Mo$_{2}$CrTe$_{6}$ (C2/m); r2SCAN+rVV10; states at Fermi level with spin-orbit coupling: 0.32 per eV per atom
Sr5Au2Zn (I4/mcm); r2SCAN meta-GGA; states at Fermi level with spin-orbit coupling: 0.55 per eV per atom